bare Si(001) slab with the (2×1) reconstruction, band of the rock of CH3 bonded to Si (mixed with the twist of SiH2 bonded to C and Ge; the higher in wavenumber of 2 such; one mode per cell) at the reacting site after the step SiH3CH3(g) → SiH2CH3* + H* (at neighbouring atoms of two dimers in one row (bare Si and bare Ge)), 2.4 nm² per periodic cell
functional: r²SCAN+rVV10
remark: not checked against measurements; this method's intensities are noisy on Si and Ge, and weak ones by twofold or more; the product may have lower forms
IR intensity per cell with the field normal to the surface: 0.1 km/mol

amorphous SiO2 with 4.1 OH per nm², band of the torsion of OH bonded to Si (one mode per cell) at the reacting site before the step O-H* + O-Hf(C5H5)(NMe2)2* → (O)2Hf(C5H5)(NMe2)* + HNMe2 (earlier: HfCp(NMe2)3 binds at O-H and loses NMe2 as HNMe2), 1.5 nm² cell
functional: rev-vdW-DF2
remark: not checked against measurements; one small patch, and a learned potential made the glass
IR intensity per cell with the field normal to the surface: 0.6 km/mol